First-principles data

a single interstitial Ag atom in a-AlN (charge 0, mean over cells) was studied in PBEsol on r²SCAN geometries (remark: not checked against measurements; a learned potential made the glass; charge or spin leaves the guest in some cells; may be too low, as a lower state was found; a lower path may be missing), where its energy barrier to migrate 10 Å from the most stable site equals 2.84 eV.
an extra Co atom in amorphous Al3O3N (charge +2, Fermi level at mid-gap, mean over cells' lowest sites) was studied in DD-PBE0 on r²SCAN geometries (remark: not checked against measurements; a learned potential made the glass; the glass settled further in some cells), where its E_sol (ref. free Co atom) equals -2.39 eV.
Within ωB97M-V/SMD//B3LYP-D4, the aqueous cleavage of the Si-O bond of Si(OSiH3)2(O⁻)-OSiH3 (a cluster model of SiO2 in an alkali) by water (helped by H3PO4) (3 further explicit waters, etchant at 1 mol/L, associative path) (remark: this method missed its lab check) is found to have an electronic energy of the pre-reaction complex with respect to the separated reactants of -116.8 kJ mol⁻¹, an electronic energy of the first transition state (Si-O bond formation) relative to the separated reactants of -85.5 kJ mol⁻¹, an E_el(INT1, adduct) − E_el(separated reactants) of -78.2 kJ mol⁻¹, a TS2 electronic energy (H transfer, vs. free reactants) of -68.8 kJ mol⁻¹, an electronic energy of the addition intermediate Int2 relative to the separated-reactant asymptote of -80.0 kJ mol⁻¹ and an electronic energy of TS3 (H transfer) relative to the separated reactants of -71.0 kJ mol⁻¹.
Within ωB97X-D3(BJ), gaseous As(SMe)3⁻ (doublet, anion of: tris(methanethiolato)arsine) is found to have a net atomic charge of arsenic in the Hirshfeld scheme of -0.04 e, a least positive Hirshfeld charge on one methanethiolato ligand of -0.47 e, a most positive Hirshfeld charge on one methanethiolato ligand of -0.25 e, an As Hirshfeld spin population of 0.47, a lowest Hirshfeld spin population on one methanethiolato ligand of 0.07 and a highest Hirshfeld spin population on one methanethiolato ligand of 0.38.
Within HSE06-D3(BJ)//r²SCAN+rVV10, the reaction AsH3(g) + Cl* → AsH2* + HCl(g) (exchange with a surface group; the molecule's H atom bonds to the surface group's Cl atom, and the rest of the molecule stays on the surface) at a surface In atom on otherwise adsorbate-free InAs(110) surface (a neighbouring As bears H, 1.57 nm² cell) (remark: not checked against measurements) is found to have an E_ads before reaction (negative = bound) of -0.74 eV and a net reaction energy including product desorption, from separated reactants to separated products of 0.67 eV.
An O atom (bonded to 3 In and 1 Ga; 3.47 Å from the defect) at interstitial H (charge +1; as a hydroxyl; nearest metals Ga at 2.3 Å, In at 2.7 Å, Ga at 3.1 Å, In at 3.3 Å and Ga at 3.3 Å) in amorphous InGaO_x (In/Ga = 1/2) was studied in r2SCAN (remark: not checked against measurements; a learned potential made the glass; without the cell's charged background, about 0.2 eV higher per unit of positive charge; with the core hole its sign may differ), where its initial-state contribution to the O 1s binding energy shift from the average over O atoms in the defect-free film equals 0.19 eV and its initial-state contribution to the O 1s binding energy shift, referenced to the same atom with no defect present equals 0.16 eV.
I migration by the interstitial mechanism in Ti2N (space group P42/mnm) (in the fastest direction, along [001]) was studied in PBEsol + harmonic transition-state theory on rescaled r²SCAN geometries and vibrations (remark: not checked against measurements; the lowest interstitial has a host atom off its site, which may take a high barrier to reach; in the undisturbed crystal it would dissolve less, bind to vacancies more strongly and perhaps move faster; the small cell strains the interstitial, raising its energy; the small cell strains the saddle, raising its energy; one saddle of the network is mostly a move of host atoms, with an assumed prefactor; most of the impurity would be trapped at vacancies, so a measured diffusivity would be lower; reaching this path from the most stable site may cost more), where its log10 diffusivity (m²/s, T = 100 °C) equals -14.2, its log10 diffusivity (m²/s, T = 400 °C) equals -11.3, its log10 diffusivity (m²/s, T = 800 °C) equals -9.9, its effective activation energy of diffusivity, −k_B d(ln D)/d(1/T), at 400 °C equals 0.48 eV and its log10 of the diffusion pre-exponential factor D_0 (m²/s) at 400 °C equals -7.7.
The etch step (*Si)Si(OH)3 + H2O2(g) → *Si(OH) + Si(OH)4(g) (H2O2 breaking the last Si-Si back bond; once the site has reacted with 2 H2O) on slab of Si(110) whose top-layer atoms are each capped with one H (1.25 nm² cell) was studied in r²SCAN+rVV10 (remark: this method missed its lab check on barriers; a lower path may exist), where its E_a (from the adsorbed state) equals 1.06 eV and its barrier height relative to the separated reactants equals 0.50 eV.
Within ωB97X-V, the product complex of the gas-phase silylation Ni(dmap)2 + Si2H6 → Ni(SiH3)(dmap) + SiH3OCH(CH2N(CH3)2)(CH3) (singlet; dmap: 1-dimethylamino-2-propoxide) (remark: spin-contaminated) is found to have a distance between the Si and O atoms that become bonded in the reaction of 1.70 angstrom and a Si-O MBO (bond formed on reaction) of 0.93.
Within rev-vdW-DF2, the band of the bend of SiH bonded to two Ge and Si (the higher in wavenumber of 2 such; one mode per cell) at the reacting site after the step BH3(g) → BH2* + H* (at the two atoms of one dimer (bare Si and bare Si)) on clean 2×1-reconstructed Si0.5Ge0.5(001) surface (2.5 nm² cell) (remark: not checked against measurements; the product may have lower forms) is found to have an infrared intensity per cell for polarization perpendicular to the surface of 0.0 km/mol.
Ca on Al's site next to Ge on Al's site in alpha-Al2O3 (space group R-3c) (in its lowest form at each charge) was studied in HSE06 (remark: the supercell may bias an open shell's anisotropy; not checked against measurements), where its algebraically smallest eigenvalue of P_ij, the elastic dipole tensor, in the +2 charge state with E_F at the valence-band edge (positive if the crystal expands) equals 16.3 eV, its middle eigenvalue of the elastic dipole tensor, charge state +2, E_F at the valence band maximum (positive for lattice expansion) equals 21.5 eV and its maximum eigenvalue of the elastic dipole tensor P_ij for q = +2 and E_F = E_VBM (positive = expansive) equals 34.1 eV.
Within LAK on r²SCAN geometries, an O atom (bonded to 1 In and 2 Ga; 2.47 Å from the defect) at an O vacancy holding one H (charge +1; as H on metal; the missing O was bonded to 1 In and 3 Ga; nearest metals Ga at 1.9 Å, Ga at 2.1 Å, Ga at 2.5 Å, In at 2.5 Å and Ga at 3.2 Å) in amorphous In-Ga-Zn oxide (In:Ga:Zn = 1:4:1) (remark: such values missed their lab check; a learned potential made the glass) is found to have a ¹⁷O QCC (C_Q) of 5.28 MHz.
A nearest-neighbor Ca_Ga–v_O pair in monoclinic Ga2O3 (on the Ga site with 6 O neighbours at a mean 2.00 Å and the O site with 3 Ga neighbours at a mean 1.87 Å, net spin 1 μB at charge 0 and 0 μB at charge -1, in a metastable form at charge 0) was studied in HISS (remark: one charge is never the lowest (negative U)), where its mass-weighted atomic displacement between the relaxed 0 and -1 charge states equals 3.85 amu^½ Å and its largest atom displacement on changing charge state, 0/-1 equals 0.29 angstrom.
COOH adsorbed on the (111) face of rhodium after preadsorption of 1.9 C5H4CH3 groups per nm² (1.57 nm² cell) was studied in optB88-vdW//rev-vdW-DF2 (remark: the same calculation in rev-vdW-DF2 missed its lab check on clean surfaces), where its formation energy taking H2O(g), CH4(g) and H2(g) as reference states equals 0.94 eV.
the RuCl4* → RuCl3* + Cl* step on Al-terminated RuAl(100) at a CH3CH(CH2)CH3 precoverage of 2.8 nm⁻² (1.07 nm² cell) was studied in harmonic transition-state theory on RPBE//rev-vdW-DF2 (remark: the layer rearranges into a higher form than its reference, and a lower one may exist; may be too fast, as any rise to the separated fragments isn't counted), where its log10 of the rate constant of the forward reaction in s⁻¹ at 200 °C equals 9.1, its log10 of the rate constant of the forward reaction in s⁻¹ at 300 °C equals 9.8 and its log10 of the rate constant of the forward reaction in s⁻¹ at 400 °C equals 10.2.
the second intermediate in the aqueous cleavage of the Si-O bond of SiF3-OZr(OH)3 (a cluster model of a silicate of Zr) by OH⁻ (3 further explicit waters, etchant at 1 mol/L, associative path; at this point: adduct) was studied in B3LYP-D4/C-PCM, where its d(Si–O) for the bond to the leaving group equals 1.680 angstrom.